First-principles data

When NiV in #221 is calculated with rev-vdW-DF2, the magnetic moment is 0.57 μB per atom. When AlCo8Nb2Ta in #160 (+1% strain along [0001], no Poisson relaxation) is calculated with DFT (PBEsol) (remark: doubtful), the magnetic moment is 0.03 μB per atom. We ran DFT (PBEsol) on Co9Cu5 in #38 ((001) in-plane biaxial strain of +1.2%) and found that its magnetic moment is 1.02 μB per atom. When FePd3Pt5 in Imm2 (spins ferromagnetic) is calculated with DFT-LDA, the magnetic moment is 0.55 μB per atom.